Calculated properties

gas-phase oxidative addition Ir(C2H4)Cp + SiH2Cl2 → Ir(SiH2Cl)(C2H4)CpCl by ωB97X-D3(BJ) => entropy change of the reaction at 298 K and 1 bar -182.3 J/(mol K), ZPE correction to ΔH_rxn 11.6 kJ mol⁻¹
F interstitial solute at the Sigma 3 (112) symmetric tilt grain boundary with [1-10] tilt axis in CsCl-type IrAl, one solute atom per 0.88 nm² by r2SCAN meta-GGA (remark: not checked against measurements) => Rice-Wang embrittlement energy per solute atom, signed negative for embrittlers and positive for cohesion enhancers, solute at its lowest-energy site on either fracture surface -3.73 eV, Δ(2γ_int), solute at its most stable site on either fracture surface -0.68 J/m^2, free surface segregation energy E_seg (bulk IrAl interstitial reference, solute in its lowest-energy site on either fracture surface, exothermic negative) -6.15 eV
B20 cobalt monosilicide, substitutional Zr impurity at the Co site (Zr_Co) by GGA-PBEsol (remark: not checked against measurements) => lowest principal value of the force dipole tensor (positive when it dilates the crystal) 22.6 eV, middle principal value of the elastic dipole tensor Pij (positive = expands the crystal) 22.6 eV, P1 (elastic dipole principal values ordered P1 ≥ P2 ≥ P3, positive for dilatation of the crystal) 30.1 eV
gas-phase EI fragmentation pathway RuI2 + e⁻ → RuI + I⁺ + 2e⁻ by CCSD(T)//ωB97X-D3(BJ) (remark: not checked against measurements; includes a large, rough spin-orbit shift) => thermodynamic threshold energy at 0 K 13.00 eV
wurtzite-type AlN with indium substituted on 41.7% of the cation sites, stress-free, one quasi-random Al28In20N48 cell, lowest unconstrained path found for polarization reversal in 48 formula units by r²SCAN+rVV10 (remark: not checked against measurements) => switching barrier Eb 95.3 meV per formula unit
single Ru adatom on bare CoSi2(111), ending in a Si-Co-Si trilayer, unreacted with the surface by r²SCAN+rVV10 (remark: this method missed its lab check) => energy gain on adsorption of an isolated atom, E(slab) + E(free atom) − E(adatom/slab) 6.94 eV
clean GaAs(110), reaction AsH3(g) → AsH2* + H* (dissociative adsorption; AsH2 goes to the Ga atom and H to the As atom) at two top atoms that surface each other across a trough (bare Ga and bare As), 1.35 nm² cell by transition-state theory on ωB97M-V//r²SCAN+rVV10 (remark: r2SCAN+rVV10 missed its lab check on barriers) => lg(r/s⁻¹) per free surface site, gas → TS, 1 Torr, 400 °C 1.6, lg(r/s⁻¹) per free surface site, gas → TS, 1 Torr, 550 °C 1.8, lg(r/s⁻¹) per free surface site, gas → TS, 1 Torr, 700 °C 2.0, log10(k/s⁻¹) from the adsorbed state at 400 °C 7.3, log10(k/s⁻¹) from the adsorbed state at 550 °C 8.2, log10(k/s⁻¹) from the adsorbed state at 700 °C 8.9
SiCl4 adsorbed on fluorinated anatase TiO2(001), with 4.7 terminal F per nm², coverage 0.78 per nm², intact by ωB97M-V//r²SCAN+rVV10 (remark: not checked against measurements; the real surface's reconstruction is left out) => Ead (negative values indicate attraction to the surface) -1.01 eV
dimerized Ge(100)-(2×1) with each dimer atom's dangling bond saturated by one H, ordered monolayer of the alkene C20H40 (Ge-H* + R-CH=CH2 → Ge-CH2CH2R*, R = octadecyl), 3.13 molecules per nm², 1 per cell by BEEF-vdW on rev-vdW-DF2 geometries (remark: this kind of calculation missed its lab check; such changes were mostly too negative) => coating-induced vacuum level shift without band bending -0.70 eV
pristine Rh(111), O atom (in ClMoO2; bonded to Mo, and to Rh of the surface; one of 2 alike) of the adsorbed product of the step MoO2Cl2 → MoO2Cl* + Cl*, coverage 1.01 per nm² by PBEsol ΔSCF on r²SCAN+rVV10 geometries (remark: not checked against measurements; the product may have lower forms) => chemical shift of the oxygen 1s binding energy relative to oxygen bonded to molybdenum in MoO2Cl2 vapour, corrected by adding the work function of the adsorbate-free surface -3.06 eV
α-aluminum oxide, Cl-vacancy pair (Cl_O–V_Al), charge +1, spin 1/2, about C1 symmetry, nucleus: O with 3 Al at 1.78 to 1.87 Å, 4.3 Å from the atom with the most spin by HSE06 hybrid DFT (remark: the ground state is unsure) => isotropic hyperfine interaction with the oxygen-17 nucleus -6.27 MHz, A_dip(¹⁷O) (A∥ = A_iso + 2A_dip) -4.39 MHz, ¹⁷O quadrupolar coupling constant CQ 3.80 MHz, asymmetry parameter of the electric-field-gradient (EFG) tensor 0.48, Voronoi spin population of the atom 0.024 electrons, local s-channel spin population (PAW-sphere projection) 0.001 electrons
a single Ir adatom on Cu(100) under 1.5% of biaxial compression by r²SCAN+rVV10 => nearest Cu neighbor distance in the transition-state geometry of the most favorable hop 2.30 Å, elevation above the unadsorbed surface's outermost atom at the activated state of the easiest hop 1.71 Å, Bader charge at the transition state of the lowest-barrier hop -0.40 e, abs(ms) of the adatom from Hirshfeld partitioning, saddle point of the lowest-barrier hop 1.24 μ_B
wurtzite-type GaN with erbium substituted on 50% of the cation sites, stress-free, one quasi-random Ga24Er24N48 cell by HSE06 hybrid DFT (remark: not checked against measurements) => stiffened longitudinal acoustic velocity along c 5.16 km s⁻¹
reactant complex of the gas-phase abstraction Cu(iPr-amd) + OH → Cu(CH3CH(CH3)NC(CH2)NCH(CH3)CH3) + H2O, doublet; iPr-amd: N,N'-diisopropylacetamidinate by ωB97M-V//ωB97X-D3(BJ) (remark: not checked against measurements) => enthalpy at 298 K with respect to the infinitely separated reactants -281.1 kJ mol⁻¹
EI fragmentation Rh(CO)2(NO) + e⁻ → [NO]⁺ + Rh(CO)2 + 2e⁻ (gas phase) by r²SCAN-D4//ωB97X-D3(BJ) (remark: not checked against measurements) => thermodynamic threshold energy at 0 K 11.91 eV
chlorinated monoclinic HfO2(-111) surface at a Cl coverage of 9.2 nm⁻², reaction Hf(tfac)* + Cl* + Htfac(g) → Hf(tfac)2* + HCl(g) (tfac = trifluoroacetylacetonate) at a top Hf atom (originally bonded to 4 O and 3 Cl), 1.31 nm² cell by HSE06-D3(BJ)//r²SCAN+rVV10 (remark: not checked against measurements; includes the strain of a crowded layer; may include a rearrangement of the surface) => ΔE_uptake of the ligand -0.33 eV